DFT results

When ScAl3N4 [P-43m] is calculated with DFT-r2SCAN, the bulk modulus B0 is 191 GPa.
We ran HSE06+D3(BJ) on C₈H₆O₄ [P1̄] (P = 4 GPa) and found that its calculated minimum direct band gap is 3.581 eV.
When Cs₂CuH₄ [I4/mmm] is calculated with SevenNet-0 (machine-learned potential) (remark: doubtful: it relaxed to a cell whose proportions differ from the given one's by over 8%), the softest optical mode frequency at q = 0 (negative if unstable) is -64.32 cm^-1.
When C₃H₅N₉ [P1̄] ((001) biaxial strain, ε = -2%) is calculated with HISS, the calculated band gap is 5.20 eV.
When SrTaBr₇ [P2₁/m] is calculated with r2SCAN+rVV10 (remark: doubtful: the cells may differ in a second way, such as a distortion that only some of them made, so their differences needn't come from the stated change), the calculated minimum direct band gap is 1.554 eV.
We ran HSE06+D3(BJ) on ordered In₀.₂₅Ga₀.₇₅S [R3m] (P = 2 GPa) and found that its calculated minimum direct band gap is 2.238 eV.
We ran DFT-r2SCAN on Ba₄Zr₃Te₁₀ [I4/mmm] and found that its formation enthalpy is -1.43 eV atom⁻¹.
We ran BEEF-vdW on In₂Al₄PSb₅ [P3m1] and found that its mean atomic volume is 30.9 Å³ per atom.
When Sc3S2 [R-3m] is calculated with DFT-PBEsol, the mean atomic volume is 18.9 Å³ per atom.
We ran DFT-HSE06 on CsAuTe [Cmcm] and found that its calculated minimum direct band gap is 2.716 eV.
We ran PET-OMAD-S (machine-learned potential) on AgAlSiS₄ [C2] and found that its formation enthalpy is -0.68 eV atom⁻¹.
We ran PBEsol+DMFT on Mn₄P₃ [C2/m] and found that its largest screened d-shell local moment in the paramagnetic phase is 2.377 Bohr magnetons and its largest instantaneous d-electron local moment is 2.876 Bohr magnetons.